Simulation summary

## amorphous SiC:H dielectric whose H atomic fraction is 42% (represented by Si40C44H60), reaction Si-C + H2O → Si-OH + H-C of one molecule with one Si-C bond, for one 1.9 Å bond chosen for a low-energy transition state, attacked Si bonded to 4 C, leaving C bonded to 4 Si at 86°, 121° and 122° to that bond
r2SCAN on r2SCAN+rVV10 geometries results
remark: the same calculation in r2SCAN+rVV10 missed its lab check on reaction energies; the glass is a bond-switching model
energy of the product minus that of the free molecule plus the empty glass: 0.92 eV

## fluorinated α-Al2O3 (0001) surface with an F coverage of 15.3 nm⁻², ligand transfer F* + Hacac → acac* + HF, which hands acac to a top Al atom (originally bonded to 3 O and 3 F), in-plane supercell area: 1.37 nm2
rev-vdW-DF2//r2SCAN+rVV10 results
remark: not checked against measurements; a surface atom is also pulled from its site
ΔE from separated reactants to adsorbed products, prior to desorption: 1.50 eV

## CH3CH(CH3)N* → CH3C(CH3)N* + H* on the Si-terminated NiSi2(111) surface
r2SCAN+rVV10//rev-vdW-DF2 results
remark: not checked against measurements
ΔE_rxn (species adsorbed separately): -0.57 eV

## otherwise uncovered Si0.75Ge0.25(001)-2×1, commensurate with the silicon lattice at −1.0% strain, reaction Cl* + H* → HCl(g) (recombinative desorption) at the two atoms of one dimer (Si-Cl and Si-H), 2.36 nm² simulation cell
r2SCAN+rVV10 results
remark: not checked against measurements; one random arrangement of the alloy
reaction energy to the separated products: 2.86 eV